DFT results

According to DFT-r2SCAN, an O atom (bonded to 3 Ga; 2.63 Å from the defect) at interstitial H (charge +1; as a hydroxyl; nearest metals Ga at 2.4 Å, Ga at 2.4 Å, Ga at 2.8 Å, Ga at 3.0 Å and Ga at 3.1 Å) in amorphous gallium zinc oxide with an atomic Ga:Zn ratio of 5:1 (remark: such values missed their lab check; a learned potential made the glass) has an oxygen-17 quadrupolar coupling C_Q of 2.57 MHz and an asymmetry ηQ of the quadrupole coupling tensor of 0.54. At the HSE06 on r2SCAN geometries level, an O atom (bonded to 1 In, 1 Ga and 2 Zn; 2.56 Å from the defect) at an O vacancy with one H 2.9 Å away (charge -1; as H on metal; the missing O was bonded to 1 Ga and 2 Zn; the metals nearest to the vacant site are Ga at 1.5 Å, Zn at 1.7 Å, Zn at 1.8 Å, Zn at 2.7 Å and Ga at 3.3 Å) in amorphous phase of In-Ga-Zn-O with 1:3:6 cation stoichiometry (remark: such values missed their lab check; a learned potential made the glass; metals trap two of the electrons, and in HSE06 such forms are almost never as stable as charge +1) shows an oxygen-17 quadrupolar coupling C_Q of -2.75 MHz. At the r2SCAN with semicore states level, an O atom (bonded to 1 In and 3 Zn at 1.96 to 2.19 Å) in amorphous phase of In-Ga-Zn-O with 1:1:4 cation stoichiometry (quenched sample no. 5, free of defects) (remark: such values missed their lab check; a learned potential made the glass) shows an oxygen-17 quadrupolar coupling C_Q of -1.95 MHz. According to LAK on r2SCAN geometries, an O atom (bonded to 1 Ga and 3 Zn at 1.89 to 2.09 Å) (the 3rd highest in coupling of 3 such) in amorphous gallium zinc oxide with an atomic Ga:Zn ratio of 1:2 (quenched sample no. 5, free of defects) (remark: such values missed their lab check; a learned potential made the glass) has an oxygen-17 quadrupolar coupling C_Q of -0.98 MHz. At the LAK on r2SCAN geometries level, an O atom (bonded to 2 In and 1 Ga; 3.59 Å from the defect) at interstitial H (charge -1; as H on metal; nearest metals In at 1.9 Å, In at 2.2 Å, Ga at 2.8 Å, Zn at 2.9 Å and In at 2.9 Å) in amorphous phase of In-Ga-Zn-O with 3:1:1 cation stoichiometry (remark: such values missed their lab check; a learned potential made the glass; usually not the lowest form at this charge) shows an oxygen-17 quadrupolar coupling C_Q of 4.76 MHz. According to r2SCAN with semicore states, an O atom (bonded to 4 In at 2.13 to 2.21 Å) in non-crystalline In2O3 (quenched sample no. 7, free of defects) (remark: such values missed their lab check; a learned potential made the glass) has an oxygen-17 quadrupolar coupling C_Q of -1.17 MHz. According to HSE06 on r2SCAN geometries, an O atom (bonded to 4 Zn; 3.89 Å from the defect) at an O vacancy (charge 0; the missing O was bonded to 2 In and 2 Zn; nearest metals Zn at 1.7 Å, In at 1.9 Å, In at 2.3 Å, Zn at 2.3 Å and Zn at 2.9 Å) in amorphous In-Zn oxide (In:Zn = 1:5) (remark: such values missed their lab check; a learned potential made the glass; it may ionize in a larger cell) has an oxygen-17 quadrupolar coupling C_Q of -2.09 MHz. According to LAK on r2SCAN geometries, an O atom (bonded to 4 In at 2.08 to 2.47 Å) in amorphous phase of In-Ga-Zn-O with 4:1:1 cation stoichiometry (quenched sample no. 7, free of defects) (remark: such values missed their lab check; a learned potential made the glass) has an oxygen-17 quadrupolar coupling C_Q of -2.28 MHz.